Calculated properties

At the r2SCAN+rVV10 level, the etch step (*O)2Si(OH)2 + H2O(g) → (*O)Si(OH)3 + *OH (H2O breaking the Si-O back bond; once the site has reacted with 1 H2O) on amorphous SiO2 with a surface concentration of 1.4 free –OH sites/nm² (reaction site: Si, initial bonds to O: 1.61, 1.62, 1.63 and 1.63 Å, bond broken: 1.63 Å, cell area: 1.45 nm²) (remark: one patch of a glass that a learned potential made; one site of one small amorphous model; the surface is metastable, as it has a lower form) shows a highest occupied level of the slab (before the step, relative to vacuum) of -7.64 eV, a lowest unoccupied level of the slab (before the step, relative to vacuum) of -1.88 eV and a change in the cell's outward dipole (at the transition state, from the surface before the step) of -0.18 e Å.
According to r2SCAN+rVV10, the etch step (*Si)2CF2 → the surface without it + CF2(g) (CF2 leaving; once the site has reacted with 1 F2; C in place of the reacting Si atom) on Si(100)-(2×1), with one F on each dimer atom (1.18 nm² cell) (remark: its k-points omit Γ, so the gap may be too wide) has a highest occupied level of the slab (before the step, relative to vacuum) of -6.80 eV, a lowest unoccupied level of the slab (before the step, relative to vacuum) of -5.35 eV, a highest occupied level of the slab (after the step, with any gaseous product gone, relative to vacuum) of -6.70 eV and a lowest unoccupied level of the slab (after the step, with any gaseous product gone, relative to vacuum) of -5.78 eV.
According to r2SCAN+rVV10, the reaction O-H* + O-AlMe(OiPr)* → (O)2Al(OiPr)* + CH4 (later ligand exchange; following O-H* + AlMe2(OiPr) → O-AlMe(OiPr)* + CH4; the grafted Al is bonded to two O and one OH of the surface) on hydroxylated m-HfO2(001) surface with 7.6 nm⁻² of bridging OH (1.06 nm² supercell) has a highest occupied level of the slab (after the step, with any gaseous product gone, relative to vacuum) of -6.59 eV, a lowest unoccupied level of the slab (after the step, with any gaseous product gone, relative to vacuum) of -1.83 eV and a change in the cell's outward dipole (after the step, with any gaseous product gone, from the surface before the step) of 0.22 e Å.